Computed values

praseodymium aluminum oxide PrAlO₃ (space group I4/mcm, No. 140), (211) face / r2SCAN / specific surface energy 1.74 J/m2
bismuth sulfide Bi₂S₃ (space group Ia3̄, No. 206), (100) face / r²SCAN+rVV10 / specific surface energy 0.42 J/m2
gadolinium copper gallium oxide Gd₈CuGa₇O₂₄ (space group P2₁/c, No. 14), (100) face / r2SCAN / specific surface energy 1.49 J/m2
gallium arsenide Ga₃₈As₃₃ (space group P31m, No. 157), (0001) face / r²SCAN+rVV10 / specific surface energy 1.00 J/m2
ordered In₀.₅Ga₀.₅Sb(110) surface (space group I4̄2d, No. 122) / r2SCAN / specific surface energy 0.49 J/m2
barium gold iodide Ba₁₀Au₃I₁₇ (space group P2₁/m, No. 11), (101) face / r²SCAN+rVV10 (remark: perhaps lowered by a distortion) / specific surface energy 0.35 J/m2
sodium molybdenum selenide Na₂Mo₃Se₄ (space group P1̄, No. 2), (100) face / r2SCAN / specific surface energy 0.43 J/m2
cesium rubidium palladium germanide CsRbPdGe₂ (space group C2, No. 5), (110) face / r²SCAN+rVV10 / specific surface energy 0.34 J/m2
silver aluminum fluoride AgAl₂F₇ (space group Imma, No. 74), (211) face / r2SCAN (remark: may be polar) / specific surface energy 0.73 J/m2
silver tin telluride AgSn₂Te₃ (space group P4/mmm, No. 123), (101) face / r2SCAN (remark: perhaps lowered by a distortion) / specific surface energy 0.24 J/m2
O₆Si₂Ti(211̄) surface (space group C2/c, No. 15) / r2SCAN (remark: perhaps lowered by a distortion) / specific surface energy 1.42 J/m2
potassium scandium iridium oxide K₁₅Sc₇Ir₈O₃₀ (space group Cm, No. 8), (001) face / r2SCAN (remark: perhaps lowered by a distortion) / specific surface energy 1.19 J/m2